Calculated properties

1. γ-InSe (R3m) with 3.12 % of the Se atoms substituted by As, i.e. 5.3×10²⁰ As per cm³, no SOC, bulk layered, periodic neutral dopants at the undoped r2SCAN+rVV10 lattice constants, 3m site beside 3 In, lower half of the layer in z: HSE06 on r2SCAN+rVV10 geometries (remark: not checked against measurements) calculated band gap E_g of the undoped host 1.118 eV